First-principles data

| Compound | System | Functional | Remark | Result |
|---|---|---|---|---|
| SiMe3(NMe2) adsorbed on bare Mo(110) | coverage 0.89 per nm², intact | r2SCAN+rVV10 | at best metastable, as a reacted form is lower in r2SCAN+rVV10 | net charge of the adsorbed species by Bader partitioning -0.11 e; adsorption-induced work function change -1.43 eV |
| NH3 adsorbed on monolayer MoS2 (freestanding) | coverage 0.72 per nm², intact | r2SCAN+rVV10 | - | net charge of the adsorbed species by Bader partitioning 0.03 e; vacuum level shift ΔE_vac due to adsorption -0.46 eV |
| Ru(0001) with adsorbed CH3CH2O | - | rev-vdW-DF2 | - | net charge of the adsorbed species by Bader analysis -0.46 e; work function change upon adsorption at one adsorbate per 1.02 nm² -0.72 eV; maximum harmonic vibrational wavenumber of the adsorbate 3012 cm-1 |
| C2 adsorbed on Co/Si-terminated CoSi(100) | - | rev-vdW-DF2 | - | net charge of the adsorbed species by Bader analysis -1.46 e; work function change upon adsorption at one adsorbate per 1.17 nm² 0.26 eV; maximum harmonic vibrational wavenumber of the adsorbate 1425 cm-1 |
| N2 on bare C-type (bixbyite) Y2O3(111) | coverage 0.52 per nm², intact | r2SCAN+rVV10 | - | net charge of the adsorbed species by Bader partitioning -0.03 e; vacuum level shift ΔE_vac due to adsorption -0.06 eV |
| C2H6 on hydroxyl-covered wurtzite ZnO (10-10) with μ1-OH, bridging OH and H2O densities of 3.0, 3.0 and 3.0 nm⁻², respectively | coverage 0.75 per nm², intact | r2SCAN+rVV10 | - | net charge of the adsorbed species by Bader partitioning 0.00 e; vacuum level shift ΔE_vac due to adsorption -0.04 eV |
| (hexafluoroacetylacetonato)(vinyltrimethylsilane)copper adsorbed on bare Cu(111) | coverage 0.67 per nm², intact | r2SCAN+rVV10 | partly dissociated, with a bond stretched by over 18% | net charge of the adsorbed species by Bader partitioning -0.35 e; adsorption-induced work function change -0.40 eV |
| GaEt3 adsorbed on bare TiN(111), ending in Ti | coverage 1.08 per nm², intact | r2SCAN+rVV10 | the slab's magnetism is unchecked; the slab's magnetism is probably much exaggerated; at best metastable, as a reacted form is lower in r2SCAN+rVV10 | net charge of the adsorbed species by Bader partitioning -1.26 e; adsorption-induced work function change -0.87 eV; absolute net spin population of the adsorbate from Hirshfeld analysis 0.61 μB |
| MeOH adsorbed on Si0.5Ge0.5(100)-(2×1), with one Cl on each dimer atom | coverage 0.82 per nm², intact | r2SCAN+rVV10 | one random arrangement of the alloy | net charge of the adsorbed species by Bader partitioning -0.01 e; vacuum level shift ΔE_vac due to adsorption -0.39 eV |
| CCCCC adsorbate on the silicon-terminated (111) face of TiSi2 in the C54 structure | - | rev-vdW-DF2 | - | net charge of the adsorbed species by Bader analysis -5.42 e; work function change upon adsorption at one adsorbate per 1.36 nm² 0.13 eV; maximum harmonic vibrational wavenumber of the adsorbate 1188 cm-1 |
| CH3N(CH2)CH2 adsorbed on Ni(111) | - | rev-vdW-DF2 | - | net charge of the adsorbed species by Bader analysis -0.27 e; work function change upon adsorption at one adsorbate per 0.85 nm² -1.24 eV; maximum harmonic vibrational wavenumber of the adsorbate 3031 cm-1 |
| SiHN(CH3)2/HfSi(210) adsorption system (Si-terminated surface, crystal axes chosen so that b < c < a) | - | rev-vdW-DF2 | - | net charge of the adsorbed species by Bader analysis -0.39 e; work function change upon adsorption at one adsorbate per 1.07 nm² -0.49 eV; maximum harmonic vibrational wavenumber of the adsorbate 3019 cm-1 |
| W(CO)6 adsorbed on bare amorphous InGaZnO4 | coverage 0.86 per nm², intact | r2SCAN+rVV10 | one small patch, and a learned potential made the glass; a bond of the surface opens | net charge of the adsorbed species by Bader partitioning 0.26 e; vacuum level shift ΔE_vac due to adsorption -0.54 eV |
| HfI4 adsorbed on amorphous SiO2 with 4.1 Si-CH3 per nm² | coverage 0.69 per nm², intact | r2SCAN+rVV10 | one small patch, and a learned potential made the glass; at best metastable, as a reacted form is lower in r2SCAN+rVV10 | net charge of the adsorbed species by Bader partitioning 0.01 e; vacuum level shift ΔE_vac due to adsorption 1.10 eV |
| RuH(PF3) adsorbed on Ru/Si-terminated CsCl-type RuSi(110) | - | rev-vdW-DF2 | - | net charge of the adsorbed species by Bader analysis -0.84 e; work function change upon adsorption at one adsorbate per 0.97 nm² 0.26 eV; maximum harmonic vibrational wavenumber of the adsorbate 1457 cm-1 |
| adsorbed SiN on Al/Sc-terminated Al3Sc(111) | - | rev-vdW-DF2 | - | net charge of the adsorbed species by Bader analysis -2.03 e; work function change upon adsorption at one adsorbate per 1.16 nm² 0.07 eV; maximum harmonic vibrational wavenumber of the adsorbate 652 cm-1 |
| adsorbed NH2NH on Hf/N-terminated HfN(100) | - | rev-vdW-DF2 | the program warned about an electronic state | net charge of the adsorbed species by Bader analysis -0.65 e; work function change upon adsorption at one adsorbate per 1.03 nm² -0.33 eV; maximum harmonic vibrational wavenumber of the adsorbate 3385 cm-1 |
| cyclo[C(CH2CH3)(SiI2)CHCHCHCH] adsorbed on Ni-terminated δ-Ni2Si(100) (axes b < a < c) | - | rev-vdW-DF2 | some starts fell apart, so it may be short-lived | net charge of the adsorbed species by Bader analysis -0.11 e; work function change upon adsorption at one adsorbate per 1.57 nm² -0.37 eV; maximum harmonic vibrational wavenumber of the adsorbate 3102 cm-1 |
| adsorbed AlH(CH2CHCH2) on Al/Co-terminated CoAl(110) | - | rev-vdW-DF2 | - | net charge of the adsorbed species by Bader analysis 0.19 e; work function change upon adsorption at one adsorbate per 0.91 nm² -1.06 eV; maximum harmonic vibrational wavenumber of the adsorbate 3062 cm-1 |
| acetone adsorbed on bare monoclinic WO3(001) | coverage 0.92 per nm², intact | r2SCAN+rVV10 | - | net charge of the adsorbed species by Bader partitioning 0.10 e; vacuum level shift ΔE_vac due to adsorption -1.30 eV |
| surface-bound MoN(PF3)2 on (001)-oriented, Mo/N-terminated beta-phase Mo2N | - | rev-vdW-DF2 | - | net charge of the adsorbed species by Bader analysis -1.67 e; work function change upon adsorption at one adsorbate per 1.62 nm² 0.63 eV; maximum harmonic vibrational wavenumber of the adsorbate 792 cm-1 |
| Rh(211) with adsorbed CH2CH | - | rev-vdW-DF2 | - | net charge of the adsorbed species by Bader analysis -0.19 e; work function change upon adsorption at one adsorbate per 1.07 nm² -0.23 eV; maximum harmonic vibrational wavenumber of the adsorbate 3061 cm-1 |
| tricarbonyl(1,3-cyclohexadiene)ruthenium adsorbed on hydroxylated α-Al2O3(0001), with 15.3 bridging OH per nm² | coverage 0.73 per nm², intact | r2SCAN+rVV10 | - | net charge of the adsorbed species by Bader partitioning 0.00 e; vacuum level shift ΔE_vac due to adsorption 0.17 eV |
| SiFN(CH3)2* on Si-terminated TaSi2(10-12) | - | rev-vdW-DF2 | - | net charge of the adsorbed species by Bader analysis -0.63 e; work function change upon adsorption at one adsorbate per 1.53 nm² -0.45 eV; maximum harmonic vibrational wavenumber of the adsorbate 3033 cm-1 |
| acetic acid adsorbed on W(110), with half a layer of O in threefold hollows (2×1) | coverage 0.88 per nm², intact | r2SCAN+rVV10 | - | net charge of the adsorbed species by Bader partitioning 0.02 e; adsorption-induced work function change -0.98 eV |
| Mo(CO)6 adsorbed on a bare NiAl(110) slab | coverage 1.08 per nm², intact | r2SCAN+rVV10 | at best metastable, as a reacted form is lower in r2SCAN+rVV10 | net charge of the adsorbed species by Bader partitioning -1.44 e; adsorption-induced work function change -0.09 eV |
| CH3 adsorbed on Al-terminated θ-CuAl2(001) precovered with 8.2 CH3 per nm² | 1.46 nm² cell | rev-vdW-DF2 | the surface itself rearranges; the layer rearranges into a higher form than its reference, and a lower one may exist | net charge of the adsorbed species by Bader analysis -0.67 e; work function change upon adsorption, ΔΦ 0.04 eV; maximum harmonic vibrational wavenumber of the adsorbate 3076 cm-1 |
| AlEt3 adsorbed on fluorinated monoclinic ZrO2(-111), with 18.0 F per nm² | coverage 0.75 per nm², intact | r2SCAN+rVV10 | partly dissociated, with a bond stretched by over 18%; the surface is metastable, as it has a lower form; a bond of the surface opens | net charge of the adsorbed species by Bader partitioning 0.41 e; vacuum level shift ΔE_vac due to adsorption -0.67 eV |
| acetic acid adsorbed on amorphous Si3N4 with 4.3 NH2 and 4.3 NH per nm² | coverage 0.86 per nm², intact | r2SCAN+rVV10 | one small patch, and a learned potential made the glass; the surface is metastable, as it has a lower form | net charge of the adsorbed species by Bader partitioning -0.10 e; vacuum level shift ΔE_vac due to adsorption 0.38 eV |
| SiBrN(CH3)2 adsorbed on Si-terminated ZrSi2(021) (axes c < a < b) | - | rev-vdW-DF2 | - | net charge of the adsorbed species by Bader analysis -0.14 e; work function change upon adsorption at one adsorbate per 0.92 nm² -0.43 eV; maximum harmonic vibrational wavenumber of the adsorbate 2984 cm-1 |
| COOH adsorbed on Al-terminated Al3Ta(110) | - | rev-vdW-DF2 | - | net charge of the adsorbed species by Bader analysis -0.95 e; work function change upon adsorption at one adsorbate per 1.4 nm² -0.22 eV; maximum harmonic vibrational wavenumber of the adsorbate 3454 cm-1 |
| adsorbed C atom on Si-terminated t-WSi2(112) | - | rev-vdW-DF2 | the surface itself rearranges | net charge of the adsorbed species by Bader analysis -1.98 e; work function change upon adsorption at one adsorbate per 1.24 nm² 0.05 eV; maximum harmonic vibrational wavenumber of the adsorbate 791 cm-1 |